First-principles data

We ran HSE06 on r2SCAN geometries on an O atom (bonded to 2 In and 1 Zn at 1.87 to 2.24 Å) in low-density amorphous InGaZnO4 (4.75 g/cm³) (defect-free, quenched sample 8) (remark: such values missed their lab check; a learned potential made the glass) and found that its ¹⁷O QCC (C_Q) is 4.64 MHz.

When an O atom (bonded to 1 In and 3 Zn at 1.99 to 2.20 Å) in a-In-Zn-O (cation ratio In:Zn = 1:2) (defect-free, quenched sample 2) is calculated with LAK on r2SCAN geometries (remark: such values missed their lab check; a learned potential made the glass), the ¹⁷O QCC (C_Q) is -3.14 MHz.

We ran r2SCAN on an O atom (bonded to 3 Ga; 2.95 Å from the defect) at an O vacancy holding two H (charge +2; as one H on metal and a hydroxyl; the missing O was bonded to 3 Ga; nearest metals Ga at 1.8 Å, Ga at 1.8 Å, Ga at 2.6 Å, Ga at 3.1 Å and Ga at 3.5 Å) in Ga2O3 (amorphous) (remark: such values missed their lab check; a learned potential made the glass) and found that its ¹⁷O QCC (C_Q) is 4.93 MHz and its quadrupole asymmetry parameter η is 0.68.

When an O atom (bonded to 3 In and 1 Zn; 2.33 Å from the defect) at an O vacancy (charge +2; the missing O was bonded to 3 In and 1 Zn; nearest metals Zn at 1.9 Å, In at 2.3 Å, In at 2.6 Å, In at 2.7 Å and In at 3.2 Å) in a-In-Zn-O (cation ratio In:Zn = 2:1) is calculated with HSE06 on r2SCAN geometries (remark: such values missed their lab check; a learned potential made the glass), the ¹⁷O QCC (C_Q) is 3.10 MHz.

When an O atom (bonded to 3 In; 3.68 Å from the defect) at an O vacancy (charge +2; the missing O was bonded to 2 In and 1 Zn; nearest metals In at 2.2 Å, Zn at 2.4 Å, In at 2.4 Å, In at 3.1 Å and Zn at 3.2 Å) in amorphous 2:1:1 indium-gallium-zinc oxide is calculated with LAK on r2SCAN geometries (remark: such values missed their lab check; a learned potential made the glass), the ¹⁷O QCC (C_Q) is 5.15 MHz.

When an O atom (bonded to 1 In and 3 Zn; 2.66 Å from the defect) at an O vacancy holding one H (charge +1; as H on metal; the missing O was bonded to 1 In and 3 Zn; nearest metals In at 2.0 Å, Zn at 2.1 Å, Zn at 2.2 Å, Zn at 2.7 Å and Zn at 3.2 Å) in amorphous In-Ga-Zn oxide (In:Ga:Zn = 3:1:1) is calculated with r2SCAN (remark: such values missed their lab check; a learned potential made the glass), the ¹⁷O QCC (C_Q) is 1.85 MHz and the quadrupole asymmetry parameter η is 0.43.

When an O atom (bonded to 1 In, 1 Ga and 1 Zn; 2.89 Å from the defect) at interstitial H (charge +1; as a hydroxyl; nearest metals Ga at 2.4 Å, In at 2.5 Å, Ga at 2.7 Å, Ga at 2.8 Å and In at 3.2 Å) in amorphous 2:2:1 indium-gallium-zinc oxide is calculated with LAK on r2SCAN geometries (remark: such values missed their lab check; a learned potential made the glass; the sign means little, as η is near 1), the ¹⁷O QCC (C_Q) is 4.40 MHz.

When an O atom (bonded to 1 In and 3 Zn; 3.58 Å from the defect) at interstitial H (charge -1; as H on metal; nearest metals Zn at 1.7 Å, In at 1.9 Å, Zn at 2.3 Å, Zn at 2.9 Å and Ga at 3.1 Å) in amorphous 1:1:2 indium-gallium-zinc oxide is calculated with HSE06 on r2SCAN geometries (remark: such values missed their lab check; a learned potential made the glass; usually not the lowest form at this charge; includes a lasting rearrangement of the glass), the ¹⁷O QCC (C_Q) is 0.98 MHz.

When an O atom (bonded to 1 In, 1 Ga and 1 Zn; 3.30 Å from the defect) at an O vacancy holding one H (charge -1; as H on metal; the missing O was bonded to 1 In and 2 Zn; nearest metals Zn at 1.9 Å, Zn at 2.2 Å, In at 2.4 Å, In at 2.8 Å and Zn at 3.1 Å) in amorphous 2:1:3 indium-gallium-zinc oxide is calculated with HSE06 on r2SCAN geometries (remark: such values missed their lab check; a learned potential made the glass; it may ionize in a larger cell; metals trap two of the electrons, and in HSE06 such forms are almost never as stable as charge +1; the sign means little, as η is near 1), the ¹⁷O QCC (C_Q) is 4.80 MHz.

When an O atom (bonded to 3 In; 3.15 Å from the defect) at an O vacancy holding one H (charge -1; as H on metal; the missing O was bonded to 2 In and 1 Zn; nearest metals In at 1.7 Å, In at 2.1 Å, Zn at 2.1 Å, In at 3.4 Å and In at 3.5 Å) in amorphous 4:2:3 indium-gallium-zinc oxide is calculated with r2SCAN (remark: such values missed their lab check; a learned potential made the glass; metals trap two of the electrons, and in HSE06 such forms are almost never as stable as charge +1; the sign means little, as η is near 1), the ¹⁷O QCC (C_Q) is 3.34 MHz and the quadrupole asymmetry parameter η is 0.97.

We ran LAK on r2SCAN geometries on an O atom (bonded to 2 In and 2 Zn at 1.92 to 2.13 Å) in a-In-Zn-O (cation ratio In:Zn = 1:1) (defect-free, quenched sample 2) (remark: such values missed their lab check; a learned potential made the glass) and found that its ¹⁷O QCC (C_Q) is 1.31 MHz.

When an O atom (bonded to 2 In and 2 Zn; 2.55 Å from the defect) at interstitial H (charge -1; as H on metal; nearest metals In at 1.8 Å, Zn at 1.9 Å, In at 2.7 Å, Zn at 2.8 Å and Zn at 3.6 Å) in amorphous 5:1:3 indium-gallium-zinc oxide is calculated with LAK on r2SCAN geometries (remark: such values missed their lab check; a learned potential made the glass; usually not the lowest form at this charge), the ¹⁷O QCC (C_Q) is 0.86 MHz.

When an O atom (bonded to 1 Ga and 3 Zn at 1.84 to 2.45 Å) in a-Ga-Zn-O (cation ratio Ga:Zn = 1:2) (defect-free, quenched sample 2) is calculated with HSE06 on r2SCAN geometries (remark: such values missed their lab check; a learned potential made the glass), the ¹⁷O QCC (C_Q) is -4.07 MHz.

When an O atom (bonded to 4 In; 3.48 Å from the defect) at an O vacancy holding one H (charge +1; as H on metal; the missing O was bonded to 2 In and 1 Ga; nearest metals Ga at 2.0 Å, In at 2.4 Å, In at 2.7 Å, In at 3.1 Å and In at 3.3 Å) in amorphous 10:1:1 indium-gallium-zinc oxide is calculated with r2SCAN (remark: such values missed their lab check; a learned potential made the glass), the ¹⁷O QCC (C_Q) is 2.71 MHz and the quadrupole asymmetry parameter η is 0.65.

We ran HSE06 on r2SCAN geometries on an O atom (bonded to 2 Ga and 1 Zn at 1.84 to 1.92 Å) in amorphous 1:3:6 indium-gallium-zinc oxide (defect-free, quenched sample 4) (remark: such values missed their lab check; a learned potential made the glass; the sign means little, as η is near 1) and found that its ¹⁷O QCC (C_Q) is 4.72 MHz.

We ran LAK on r2SCAN geometries on an O atom (bonded to 2 Ga and 1 Zn at 1.86 to 1.98 Å) in amorphous 1:3:2 indium-gallium-zinc oxide (defect-free, quenched sample 5) (remark: such values missed their lab check; a learned potential made the glass) and found that its ¹⁷O QCC (C_Q) is 4.88 MHz.

We ran r2SCAN on an O atom (neighbours Zn at 1.98 Å (which has 5 O), Ga at 2.01 Å (5 O), In at 2.18 Å (5 O), In at 2.25 Å (5 O); 2.79 Å from the defect) at an O vacancy (charge +2; the missing O was bonded to 3 In; nearest metals In at 2.3 Å, In at 2.5 Å, In at 2.7 Å, Ga at 3.3 Å and Ga at 3.9 Å) in amorphous 1:2:1 indium-gallium-zinc oxide (remark: such values missed their lab check; a learned potential made the glass) and found that its ¹⁷O QCC (C_Q) is -1.73 MHz and its quadrupole asymmetry parameter η is 0.81.

We ran HSE06 on r2SCAN geometries on an O atom (bonded to 2 In and 2 Zn at 1.98 to 2.26 Å) in amorphous In-Ga-Zn oxide (In:Ga:Zn = 3:1:2) (defect-free, quenched sample 7) (remark: such values missed their lab check; a learned potential made the glass) and found that its ¹⁷O QCC (C_Q) is 2.36 MHz.

When an O atom (bonded to 4 In; 3.99 Å from the defect) at an O vacancy holding one H (charge +1; as H on metal; the missing O was bonded to 3 In; nearest metals In at 2.2 Å, In at 2.2 Å, In at 2.3 Å, In at 3.8 Å and In at 3.8 Å) in In2O3 (amorphous) is calculated with LAK on r2SCAN geometries (remark: such values missed their lab check; a learned potential made the glass), the ¹⁷O QCC (C_Q) is 2.20 MHz.

We ran LAK on r2SCAN geometries on an O atom (of a hydroxyl; neighbours Zn at 1.94 Å (which has 4 O), Zn at 1.97 Å (4 O), Zn at 2.09 Å (4 O); H at 1.015 Å; 1.02 Å from the defect) at interstitial H (charge +1; as a hydroxyl; nearest metals Zn at 2.4 Å, Zn at 2.5 Å, Zn at 2.5 Å, Zn at 2.5 Å and In at 2.6 Å) in a-In-Zn-O (cation ratio In:Zn = 1:3) (remark: such values missed their lab check; a learned potential made the glass) and found that its ¹⁷O QCC (C_Q) is -4.14 MHz and its quadrupole asymmetry parameter η is 0.44.

We ran HSE06 on r2SCAN geometries on an O atom (bonded to 2 In and 2 Zn; 3.04 Å from the defect) at an O vacancy (charge 0; the missing O was bonded to 3 In and 1 Zn; nearest metals In at 1.5 Å, Zn at 1.8 Å, In at 2.3 Å, In at 2.9 Å and Zn at 3.3 Å) in amorphous 5:1:6 indium-gallium-zinc oxide (remark: such values missed their lab check; a learned potential made the glass) and found that its ¹⁷O QCC (C_Q) is -2.01 MHz.

We ran LAK on r2SCAN geometries on an O atom (bonded to 3 In and 1 Ga; 2.70 Å from the defect) at interstitial H (charge -1; as a hydroxyl; nearest metals In at 2.4 Å, In at 2.4 Å, In at 2.5 Å, In at 2.9 Å and Ga at 3.0 Å) in amorphous 4:1:1 indium-gallium-zinc oxide (remark: such values missed their lab check; a learned potential made the glass; metals trap two of the electrons, and in HSE06 such forms are almost never as stable as charge +1; includes a lasting rearrangement of the glass) and found that its ¹⁷O QCC (C_Q) is 2.14 MHz.

When an O atom (bonded to 1 In, 1 Ga and 2 Zn; to 1 In, 1 Ga and 3 Zn without the defect; 3.38 Å from the defect) at an O vacancy (charge 0; the missing O was bonded to 1 In and 2 Ga; nearest metals Ga at 1.6 Å, Ga at 1.6 Å, In at 2.7 Å, Ga at 3.2 Å and Zn at 3.3 Å) in amorphous 2:1:2 indium-gallium-zinc oxide is calculated with r2SCAN (remark: such values missed their lab check; a learned potential made the glass), the ¹⁷O QCC (C_Q) is 2.65 MHz and the quadrupole asymmetry parameter η is 0.48.